First-principles data

According to DFT (r2SCAN), AlCr2O8Tl [C2/m] has a static dielectric constant of 10.1.

Measurements on BaLa2O5Zn (I4/mcm) find a static permittivity of 20.3 (ceramic, at microwave frequency). At the DFT (r2SCAN) level, BaLa2O5Zn [I4/mcm] shows a static dielectric constant of 31.0.

At the DFT (r2SCAN) level, Ca2H2S3 [P-3m1] shows a static dielectric constant of 6.9.

According to r2SCAN+U, AlBi2CoO6 [R3] has a static dielectric constant of 48.4.

When Sr2AlTaO6 (Fm-3m) is measured, the static permittivity is 12. At the DFT (r2SCAN) level, double perovskite Sr2AlTaO6 [Fm-3m] shows a static dielectric constant of 23.3.

According to DFT (r2SCAN), LiNaO4Sc2 [R-3m] has a static dielectric constant of 18.1.

According to DFT (r2SCAN), InSe2Y [R-3m] has a static dielectric constant of 33.3.

At the r2SCAN+rVV10 level, I2Li4Te [R-3m] shows a static dielectric constant of 5.7.

At the r2SCAN+rVV10 level, Br6CaCuY [C2] shows a static dielectric constant of 5.9.

At the DFT (r2SCAN) level, GaO3Sc [P63cm] shows a static dielectric constant of 14.8.

At the DFT (r2SCAN) level, Ag2O5Si2 [Pc] shows a static dielectric constant of 8.4.